DFT results

Compound, Space group, System, Method, IP [eV]
Ca2MnI6, -, "neutral I vacancy in a sheet, 36-atom cell", r2SCAN+rVV10, 3.24
KNaZnO₂ (001), C2/c, film 4.4 angstroms in thickness, HSE12, 4.81
Ag₂CdSiS₄ (100), I-42m, film 8.3 angstroms in thickness, SCAN+rVV10, 6.02
MgCdTe₂ (100), Pmn2₁, film 11.4 angstroms in thickness, vdW-DF3-opt1, 5.78
TeSe (001), P2₁2₁2₁, film 11.2 angstroms in thickness, DFT-PBEsol, 4.68
B₅PAs₂Sb₂ (010), Imm2, film 6.9 angstroms in thickness, MS-PBEl, 4.89
Pt3S2Te2Se2, -, sheet, hybrid DFT (HSE06), 5.53
Li₃LaAs₂ (10-10), P-3m1, film 18.7 angstroms in thickness, r2SCAN+D3(BJ), 4.07